First-principles data

phonons alone in r2SCAN, at 300 K run on NiPt3Si4 (Pm) finished: r2SCAN electron mean free path at 300 K = 8.4 nm
phonons alone in r2SCAN, at 300 K run on Al9Ir3Pr2 (Cmcm) finished: r2SCAN electron mean free path at 300 K = 7.6 nm
phonons alone in r2SCAN, at 300 K run on C2TiV3Zn2 (P3m1) finished: r2SCAN electron mean free path at 300 K = 2.6 nm
phonons alone in r2SCAN, at 300 K run on CLu3O2 (C2/c) finished: r2SCAN electron mean free path at 300 K = 11.1 nm
phonons alone in r2SCAN, at 300 K run on Hf2Zr3N4 (C2/m) finished: r2SCAN electron mean free path at 300 K = 3.6 nm
phonons alone in r2SCAN, at 300 K run on Ca2Cu3AlGe4 (C222) finished: r2SCAN electron mean free path at 300 K = 16.5 nm
phonons alone in r2SCAN, at 300 K run on NOTi4 (P2/m) finished: r2SCAN electron mean free path at 300 K = 4.3 nm
phonons alone in r2SCAN, at 300 K run on LaY3Se4 (P63/mmc) finished: r2SCAN electron mean free path at 300 K = 3.5 nm
phonons alone in r2SCAN, at 300 K run on PrSn2 (Cmmm) finished: r2SCAN electron mean free path at 300 K = 6.7 nm
phonons alone in r2SCAN, at 300 K run on Au3PbRb2 (Pmma) finished: r2SCAN electron mean free path at 300 K = 3.8 nm
phonons alone in r2SCAN, at 300 K run on B2 IrSc finished: r2SCAN electron mean free path at 300 K = 110.2 nm